Computed values

formula	case	functional	electron mobility along the highest-mobility axis (full matrix elements) [cm²/Vs]	μ_n in the basal plane of a hexagonal, trigonal or tetragonal structure [cm²/Vs]	electron mobility along the c axis of a tetragonal, trigonal or hexagonal crystal [cm²/Vs]	weighted electron mobility μ(m*_DOS/m_e)^(3/2) [cm²/Vs]	electron transport lifetime τ_tr [fs]	magnitude of the Seebeck coefficient at an electron concentration of 10¹⁸ cm⁻³ in that model [uV/K]
chalcopyrite CdSnP2	carriers: electrons	PBEsol, with HSE06's band energies	6500	5600	6500	150	310	150